1. LiAg3O2 (Ibam, No. 72): r2SCAN + SOC valence spin splitting 0.00 meV, valence spin splitting coefficient α 0.00 eV Å, conduction spin splitting 0.00 meV, conduction spin splitting coefficient α 0.00 eV Å